Simulation summary

HSE predicts that the (001) face of Mg-Y compound Mg2Y (space group I4_1/amd) (film 20.6 angstroms in thickness) (remark: doubtful: it includes the strain energy of another functional's geometry) has an E_surf of 0.89 J m-2.
GGA-PBEsol gives the (101) face of W-Rh compound WRh (space group P4/mmm) (film 4.5 angstroms in thickness) an E_surf of 2.77 J m-2.
MS-B86bl predicts that the (10-10) surface of Y3NiGa3Si2 (space group P-62m) (11.8 Å film) (remark: doubtful: it includes the strain energy of another functional's geometry) has an E_surf of 1.03 J m-2.
r²SCAN+D3(BJ)-ATM predicts that the (001) face of AsScSe (space group Pnma) (film 13.6 angstroms in thickness) has an E_surf of 0.86 J m-2.
vdW-DF-cx predicts that the (100) face of LaNi2SnP (lanthanum nickel tin phosphide) (space group P4/nmm) (film 10.6 angstroms in thickness) (remark: doubtful: it includes the strain energy of another functional's geometry) has an E_surf of 1.48 J m-2.
BEEF-vdW predicts that the (110) face of Ir-Ni-Zn compound IrNi4Zn5 (space group P4/mmm) (film 8.3 angstroms in thickness) (remark: doubtful: it includes the strain energy of another functional's geometry) has an E_surf of 1.39 J m-2.
HISS gives the (010) face of Cs2SrSn2Se4 (cesium strontium tin selenide) (space group C2/m) (film 8.5 angstroms in thickness) (remark: doubtful: it includes the strain energy of another functional's geometry) an E_surf of 0.23 J m-2.
GGA-PBEsol predicts that the (110) face of Ca2Au3Al4Si2 (calcium gold aluminum silicide) (space group Cmmm) (film 8.1 angstroms in thickness) has an E_surf of 1.16 J m-2.
r²SCAN predicts that the (110) face of CdF2 (cadmium difluoride) (space group P4_2/mnm) (film 18.1 angstroms in thickness) has an E_surf of 0.52 J m-2.
r²SCAN predicts that the (11-20) face of Pt-Ni-Cu compound PtNi2Cu3 (space group P-6m2) (film 3.9 angstroms in thickness) has an E_surf of 1.96 J m-2.
PET-OMAD-S (machine-learned potential) predicts that the (11-20) surface of InB2P2As (space group P3m1) (3.5 Å film) has an E_surf of 0.55 J m-2.
HSE predicts that the (100) face of LaPtGe3 (lanthanum platinum germanide) (space group I4mm) (film 6.7 angstroms in thickness) (remark: doubtful: it includes the strain energy of another functional's geometry) has an E_surf of 0.87 J m-2.